Calculated properties

formula  symmetry  system  theory  remark  result
wurtzite GaN  No. 186  Fe–Mg defect pair (FeGa–MgGa), charge 0, spin 2, about Cs symmetry, nucleus: Ga with 4 N at 1.94 to 1.99 Å, 3.18 Å from the atom with the most spin, mean of 2 alike  HSE  the isotropic part lacks core polarization  isotropic ⁶⁹Ga hyperfine coupling a 11.8 MHz; axial ⁶⁹Ga hyperfine coupling b (A∥ = a + 2b) 0.67 MHz
hydrogen-terminated diamond (001) (2×1) surface  -  reaction NH2(g) + H* → NH3(g) (abstraction by a radical) at a surface C atom, 1.01 nm² surface cell  HSE06-D3(BJ)//r2SCAN+rVV10 with a ωB97M-V cluster correction  r2SCAN+rVV10 missed its lab check on barriers  activation barrier (from the adsorbed state) 0.41 eV; transition-state energy (relative to the separated reactants) 0.29 eV; reverse barrier (from the adsorbed products) 0.65 eV; overall barrier (largest rise from any state to a later one, desorption included) 0.41 eV
amorphous Ga-Zn-O with Ga:Zn = 2:1  -  H atom (of a hydroxyl; nearest O at 0.969 and 2.23 Å; its O has Ga at 1.88 Å (which has 5 O), Zn at 2.01 Å (3 O)) at interstitial H (charge -1; as a hydroxyl; nearest metals Ga at 2.4 Å, Zn at 2.5 Å, Zn at 3.1 Å, Ga at 3.1 Å and Zn at 3.2 Å)  LAK on r2SCAN geometries  such values missed their lab check, which had only other elements; a learned potential made the glass; it may ionize in a larger cell; metals trap two of the electrons  quadrupole coupling C_Q of ²H 0.288 MHz; field-gradient asymmetry η 0.06
reaction Rh(MeCp)(chd)* → Rh(cyclo[CH2CHCHCHCHCH])(MeCp)* + H* on Rh(211) precovered with 7.9 NH per nm²  -  1.78 nm² cell, chd: 1,3-cyclohexadiene  RPBE//rev-vdW-DF2  the barrier may be too low, as DFT didn't follow the whole path; the reactant is unbound in this method, so this means little  activation barrier from the adsorbed reactant 4.39 eV
OH-terminated MgO(111) (initial bridging hydroxyl density 13.1 nm⁻²) with 9.8 OH/nm² exchanged for F  -  0.92 nm² surface cell  HSE06//r2SCAN+rVV10  -  shift of the vacuum level from the unmodified surface (against the potential deep in the slab) 3.08 eV
amorphous oxide with a metal composition of In:Ga:Zn = 1:3:2  -  O atom (neighbours Ga at 1.87 Å (which has 4 O), Zn at 1.95 Å (5 O), Zn at 2.12 Å (4 O), Zn at 2.15 Å (4 O)), defect-free, melt-quenched sample 6, broadened by 1 eV, energy scale aligned to the experimental peak of ZnO  r2SCAN with half a core hole  not checked against measurements; a learned potential made the glass  peak cross-section of the O K-edge absorption (1st of 2 peaks) 1.57 Mb; peak cross-section of the O K-edge absorption (2nd of 2 peaks) 0.58 Mb
B-O cleavage by aqueous OH⁻ etchant in a B(OH)2-OSi(OH)3 cluster model of BSG (borosilicate glass)  -  with 1 more explicit water and 1 M etchant, adduct-forming associative path  ωB97M-V/SMD//B3LYP-D4  this method missed its lab check; with so few waters the separated reactants lie too high, so the etchant seems too reactive  electronic energy of the reactant complex relative to the separated reactants -104.6 kJ/mol; electronic energy of the first transition state relative to the separated reactants (B-O forms and 2 H transfers) -57.4 kJ/mol; electronic energy of the intermediate relative to the separated reactants (adduct) -118.5 kJ/mol; electronic energy of the second transition state relative to the separated reactants (B-O breaks) -66.4 kJ/mol; electronic energy of the product complex relative to the separated reactants -115.7 kJ/mol
MgAl2O4 spinel  No. 227  P at the Al position (PAl)  DD-RSH-CAM  -  distance from the P atom to its nearest neighbour, O (charge +2) 1.72 Å; displacement of the P atom from the lattice site (charge +2) 0.00 Å; distance from the P atom to its nearest neighbour, O (charge 0) 1.64 Å; displacement of the P atom from the lattice site (charge 0) 0.29 Å
pristine palladium (111) substrate  -  C atom (in C6H18N3Ti; bonded to 3 H and N; one of 6 alike) of the adsorbed product of the step Ti(NMe2)4 → Ti(NMe2)3* + NMe2*, adsorbed at a surface density of 0.95 × 10¹⁴ per cm²  r2SCAN ΔSCF on r2SCAN+rVV10 geometries  its lab check passed, but had no case like this; the product may have lower forms  core-level C 1s binding energy (from the Fermi level, calibrated to one measured line) 285.29 eV
gaseous RhH(SH)Cl3  -  -  PBE0-D3(BJ)//ωB97X-D3(BJ)  the singlet is spin-contaminated, so the true gap may be twice this; a species has a lower, rearranged form  energy of the singlet relative to the triplet 4.5 kJ/mol
niobium interstitial in amorphous InGaZnO4  -  charge state q = +5, lowest-energy site per supercell, averaged over supercells  r²SCAN  this method missed its lab check; a learned potential made the glass  distance from Nb to its nearest atom 1.84 Å
the aqueous cleavage of the Si-O bond of Si(OH)F2-OSiH3 (a cluster model of SiO2) by OH⁻  -  1 further explicit water, etchant at 1 mol/L, associative path  DLPNO-CCSD(T)/CBS//B3LYP-D4 plus ωB97M-V/SMD solvation  this method missed its lab check; the change with temperature is unreliable; with so few waters the barrier may be far off  log10 of the Eyring rate per bond in s⁻¹ (80 °C, 1 mol/L of etchant) 2.4
wurtzite Al0.75Sc0.25N co-doped with 4.17% C and 4.17% O on the anion sublattice  -  no applied stress, one quasirandom Al36Sc12C2N44O2 supercell, single-domain homogeneous reversal by way of the h-BN-type structure  r2SCAN+rVV10  not checked against measurements  switching barrier 114.1 meV per formula unit; energy of the reversed state relative to the start, with the dopants left in place 4.0 meV per formula unit; spontaneous polarization (half the charge switched along c) 109.8 μC/cm²
the aqueous cleavage of the Si-O bond of Si(CF3)(OH)2-OSiH3 (a cluster model of a low-k film or a silane's monolayer) by HF2⁻  -  3 further explicit waters, etchant at 1 mol/L, associative path  ωB97M-V/SMD//B3LYP-D4  this method missed its lab check; in ωB97M-V/SMD it lies below a neighboring minimum, so is no barrier from that side; the vibrations don't confirm a saddle  Gibbs energy of the second transition state relative to the separated reactants (H transfer, 25 °C) 4.8 kJ/mol
Ti(OMe)4 adsorbed on bare monoclinic ZrO2(-111)  -  molecular adsorption, coverage 0.75 nm⁻²  r2SCAN+rVV10  -  deformation energy of the surface 0.54 eV; deformation energy of the adsorbate 0.94 eV; interaction energy of the deformed adsorbate and surface -5.23 eV; nonlocal dispersion term of the adsorption energy -0.71 eV
amorphous In-Ga-O with In:Ga = 1:1  -  O atom (bonded to 1 In and 2 Ga; 2.12 Å from the defect) at an O vacancy holding one H (charge +1; as H on metal; the missing O was bonded to 3 Ga; nearest metals Ga at 1.7 Å, Ga at 2.0 Å, Ga at 2.3 Å, Ga at 3.3 Å and In at 3.5 Å)  r²SCAN  such values missed their lab check; a learned potential made the glass  quadrupole coupling C_Q of ¹⁷O 5.80 MHz; field-gradient asymmetry η 0.27
anatase TiO2  No. 141  Co at the Ti position (CoTi), charge -2, spin 3/2, about C2 symmetry, nucleus: Co with 6 O at 2.02 to 2.13 Å, part of the defect and with the most spin  HSE  not checked against measurements  quadrupole coupling eQVzz/h of ⁵⁹Co 101 MHz; field-gradient asymmetry η 0.57
wurtzite AlN  P63mc  Ga on Al's site next to a vacancy of Al, net spin 1 μB at charge -2 and 0 μB at charge -3, in a metastable form at charge -2  DD-r2SCAN  such values missed their lab check  vertical emission energy if radiative (electron capture at charge -2) 2.38 eV; vertical photoionization energy (electron release from charge -3) 4.03 eV; vertical emission energy if radiative (hole capture at charge -3) 2.62 eV; vertical photoionization energy (hole release from charge -2) 4.27 eV
surface-fluorinated monoclinic HfO2(001) bearing 7.6 bridging fluorine atoms per square nanometer  -  Cl atom (bonded to B, and to Hf of the surface) of intact adsorbed BCl3, adsorbed at a surface density of 0.95 × 10¹⁴ per cm²  r2SCAN ΔSCF on r2SCAN+rVV10 geometries  not checked against measurements; one of several forms of this termination; the surface is metastable, as it has a lower form; partly dissociated, with a bond stretched by over 18%  core-level Cl 2p3/2 binding-energy shift (relative to Cl bonded to B in gaseous BCl3) -2.48 eV; initial-state part of the Cl 2p3/2 shift (relative to Cl bonded to B in gaseous BCl3) -0.77 eV; final-state (screening) part of the Cl 2p3/2 shift (relative to Cl bonded to B in gaseous BCl3) -1.71 eV
non-crystalline InGaZnO4  -  In atom (bonded to 5 O; 3.84 Å from the defect) at an O vacancy with one H 2.3 Å away (charge -1; as H on metal; the missing O was bonded to 1 In and 2 Ga; the metals nearest to the vacant site are Ga at 1.5 Å, Zn at 1.6 Å, Zn at 2.3 Å, Ga at 2.5 Å and Ga at 3.0 Å)  r²SCAN  not checked against measurements; a learned potential made the glass; metals trap two of the electrons, and in HSE06 such forms are almost never as stable as charge +1; without the cell's charged background, about 0.2 eV higher per unit of positive charge; with the core hole its sign may differ  initial-state In 1s binding-energy shift (relative to its element's mean in the defect-free film) 0.40 eV; initial-state In 1s binding-energy shift (relative to the same atom without the defect) -0.11 eV
Cl diffusion along the coincidence interface of W(001) with TiN(001)  -  domain-matched at 8:9 surface unit cells, 45° twist, TiN carrying strains of -0.2% and -0.2%  r²SCAN  this method missed its lab check; an idealized interface  energy of the substitutional Cl above the most stable state of Cl there 0.06 eV; energy of the pair of substitutional Cl and a vacancy on W sites above the most stable state of Cl there 0.11 eV; energy of the Cl interstitial or interstitialcy above the most stable state of Cl there 0.00 eV
reaction HI* → H* + I* on Ni-terminated δ-Ni2Si(100) (axes b < a < c) precovered with 6.7 I per nm²  -  surface cell area 1.05 nm²  RPBE//rev-vdW-DF2  the barrier may be too high, as the path starts above the reactants' lowest state; any barrier to entering the layer is left out; the saddle is mainly another motion than the bond's breaking  energy of the transition state relative to the gas-phase reactant 0.57 eV
amorphous oxide with a metal composition of In:Ga:Zn = 1:1:4  -  O atom (bonded to 2 In and 2 Zn; 3.14 Å from the defect) at an O vacancy (charge 0; the missing O was bonded to 1 In and 3 Zn; nearest metals Zn at 1.5 Å, Zn at 1.6 Å, Zn at 1.6 Å, In at 2.4 Å and Zn at 3.6 Å)  r²SCAN  such values missed their lab check; a learned potential made the glass  quadrupole coupling C_Q of ¹⁷O -1.42 MHz; field-gradient asymmetry η 0.62
bixbyite In2O3  Ia-3  interstitial N, net spin 1 μB at charge +2 and 2 μB at charge +1  HSE  one vibration describes it poorly; from an extrapolated curve; such barriers missed their lab check, and real ones can be far lower  Marcus capture barrier (electron capture at charge +2) 0.50 eV